crystal; system; functional; remark; preferred charge state for a Fermi level at the valence band top of amorphous InGaZnO₄ [e]; equilibrium defect charge in the n-type limit, EF = EC of amorphous InGaZnO₄ [e]
Ga vacancy with added H near the interface of amorphous SiO₂ on amorphous InGaZnO₄; 2.6 Å into the amorphous InGaZnO4 from interface 1; hybrid DFT (HSE06); "one site in one model; shallow levels aren't counted; includes a wider rearrangement of the stack"; 3; -2
missing O atom with 2 F atoms added, near the boundary of amorphous Al₂O₃ on amorphous InGaZnO₄; 0.2 Å into the amorphous InGaZnO4 from interface 1; hybrid DFT (HSE06); "one site in one model; shallow levels aren't counted"; 2; 0.00